First-principles data

We ran SevenNet-0 (machine-learned potential) on rhombohedral MnCr<sub>2</sub>SnO<sub>6</sub> in #146 and found that its C<sub>44</sub> is 61.64 GPa, its Poisson's ratio (Voigt–Reuss–Hill average) is 0.345, its longitudinal wave velocity of the polycrystalline aggregate is 6.687 km s⁻¹, its aggregate shear-wave velocity V<sub>S</sub> is 3.249 km s⁻¹ and its θ<sub>D</sub> from the mean sound velocity is 484.1 K.

We ran DFT-PBEsol on trigonal In<sub>2</sub>Al<sub>4</sub>As<sub>3</sub>Bi<sub>3</sub> in #156 and found that its C<sub>44</sub> is 21.07 GPa, its Poisson's ratio (Voigt–Reuss–Hill average) is 0.287, its longitudinal wave velocity of the polycrystalline aggregate is 3.846 km s⁻¹, its aggregate shear-wave velocity V<sub>S</sub> is 2.102 km s⁻¹ and its θ<sub>D</sub> from the mean sound velocity is 227.2 K.

When Mg5BeSSe5 in R3 is calculated with PET-MAD-S 1.6 (machine-learned potential), the C<sub>44</sub> is 18.11 GPa, the Poisson's ratio (Voigt–Reuss–Hill average) is 0.325, the longitudinal wave velocity of the polycrystalline aggregate is 4.975 km s⁻¹, the aggregate shear-wave velocity V<sub>S</sub> is 2.532 km s⁻¹ and the θ<sub>D</sub> from the mean sound velocity is 292.6 K.

We ran MACE-MPA-0 (machine-learned potential) on tetragonal BaAuZn<sub>2</sub>Pb in #107 (on the lattice of BaAuZn2Ge) and found that its C<sub>44</sub> is 4.30 GPa, its Poisson's ratio (Voigt–Reuss–Hill average) is 0.450, its longitudinal wave velocity of the polycrystalline aggregate is 3.245 km s⁻¹, its aggregate shear-wave velocity V<sub>S</sub> is 0.977 km s⁻¹ and its θ<sub>D</sub> from the mean sound velocity is 117.2 K.

We ran DFT-r2SCAN on ZrFeRhTl in F-43m and found that its C<sub>44</sub> is 93.68 GPa, its Poisson's ratio (Voigt–Reuss–Hill average) is 0.301, its longitudinal wave velocity of the polycrystalline aggregate is 4.945 km s⁻¹, its aggregate shear-wave velocity V<sub>S</sub> is 2.640 km s⁻¹ and its θ<sub>D</sub> from the mean sound velocity is 345.5 K.

When tetragonal Ba<sub>5</sub>Hf<sub>4</sub>Se<sub>13</sub> in #139 is calculated with MACE-MPA-0 (machine-learned potential), the C<sub>44</sub> is 18.04 GPa, the Poisson's ratio (Voigt–Reuss–Hill average) is 0.296, the longitudinal wave velocity of the polycrystalline aggregate is 3.676 km s⁻¹, the aggregate shear-wave velocity V<sub>S</sub> is 1.980 km s⁻¹ and the θ<sub>D</sub> from the mean sound velocity is 212.9 K.

When cubic Pd<sub>3</sub>Cd in #221 is calculated with DFT-PBEsol, the C<sub>44</sub> is 70.47 GPa, the Poisson's ratio (Voigt–Reuss–Hill average) is 0.382, the longitudinal wave velocity of the polycrystalline aggregate is 4.424 km s⁻¹, the aggregate shear-wave velocity V<sub>S</sub> is 1.936 km s⁻¹ and the θ<sub>D</sub> from the mean sound velocity is 261.1 K.

When tetragonal BiScOS<sub>2</sub> in #129 is calculated with vdW-DF-cx, the C<sub>44</sub> is 21.12 GPa, the Poisson's ratio (Voigt–Reuss–Hill average) is 0.310, the longitudinal wave velocity of the polycrystalline aggregate is 4.665 km s⁻¹, the aggregate shear-wave velocity V<sub>S</sub> is 2.448 km s⁻¹ and the θ<sub>D</sub> from the mean sound velocity is 305.2 K.

We ran PET-OMat-S (machine-learned potential) on Pb6SSe4Te in P3m1 and found that its C<sub>44</sub> is 35.53 GPa, its Poisson's ratio (Voigt–Reuss–Hill average) is 0.279, its longitudinal wave velocity of the polycrystalline aggregate is 3.057 km s⁻¹, its aggregate shear-wave velocity V<sub>S</sub> is 1.692 km s⁻¹ and its θ<sub>D</sub> from the mean sound velocity is 179.8 K.

When tetragonal CrMnCo<sub>4</sub>Al<sub>2</sub> in #123 is calculated with DFT-PBEsol, the C<sub>44</sub> is 159.9 GPa, the Poisson's ratio (Voigt–Reuss–Hill average) is 0.298, the longitudinal wave velocity of the polycrystalline aggregate is 6.924 km s⁻¹, the aggregate shear-wave velocity V<sub>S</sub> is 3.712 km s⁻¹ and the θ<sub>D</sub> from the mean sound velocity is 552.0 K.

We ran PET-OMat-S (machine-learned potential) on CoCN2 in P63/mmc and found that its C<sub>44</sub> is 37.05 GPa, its Poisson's ratio (Voigt–Reuss–Hill average) is 0.338, its longitudinal wave velocity of the polycrystalline aggregate is 7.156 km s⁻¹, its aggregate shear-wave velocity V<sub>S</sub> is 3.542 km s⁻¹ and its θ<sub>D</sub> from the mean sound velocity is 567.2 K.

When trigonal Al<sub>2</sub>B<sub>2</sub>P<sub>3</sub>As in #156 is calculated with PET-MAD-S 1.6 (machine-learned potential), the C<sub>44</sub> is 55.07 GPa, the Poisson's ratio (Voigt–Reuss–Hill average) is 0.229, the H<sub>V</sub> (empirical estimate) is 10.22 GPa, the longitudinal wave velocity of the polycrystalline aggregate is 7.894 km s⁻¹, the aggregate shear-wave velocity V<sub>S</sub> is 4.683 km s⁻¹ and the θ<sub>D</sub> from the mean sound velocity is 608.0 K.

When rhombohedral MgZnIn<sub>4</sub>Se<sub>8</sub> in #160 is calculated with PET-OMat-S (machine-learned potential), the C<sub>44</sub> is 10.41 GPa, the Poisson's ratio (Voigt–Reuss–Hill average) is 0.380, the longitudinal wave velocity of the polycrystalline aggregate is 3.559 km s⁻¹, the aggregate shear-wave velocity V<sub>S</sub> is 1.566 km s⁻¹ and the θ<sub>D</sub> from the mean sound velocity is 176.5 K.

We ran MACE-MPA-0 (machine-learned potential) on tetragonal Ti<sub>4</sub>MnAg<sub>3</sub> in #123 and found that its C<sub>44</sub> is 50.15 GPa, its Poisson's ratio (Voigt–Reuss–Hill average) is 0.366, its longitudinal wave velocity of the polycrystalline aggregate is 4.676 km s⁻¹, its aggregate shear-wave velocity V<sub>S</sub> is 2.150 km s⁻¹ and its θ<sub>D</sub> from the mean sound velocity is 284.1 K.

We ran SevenNet-l3i5 (machine-learned potential) on rhombohedral Zr<sub>2</sub>Ru<sub>3</sub>Ni in #166 and found that its C<sub>44</sub> is 27.72 GPa, its Poisson's ratio (Voigt–Reuss–Hill average) is 0.427, its longitudinal wave velocity of the polycrystalline aggregate is 4.922 km s⁻¹, its aggregate shear-wave velocity V<sub>S</sub> is 1.755 km s⁻¹ and its θ<sub>D</sub> from the mean sound velocity is 235.5 K.

We ran PET-OMat-S+D3(BJ) (machine-learned potential) on LuF3 in P63/m and found that its C<sub>44</sub> is 59.44 GPa, its Poisson's ratio (Voigt–Reuss–Hill average) is 0.279, its longitudinal wave velocity of the polycrystalline aggregate is 4.290 km s⁻¹, its aggregate shear-wave velocity V<sub>S</sub> is 2.374 km s⁻¹ and its θ<sub>D</sub> from the mean sound velocity is 340.8 K.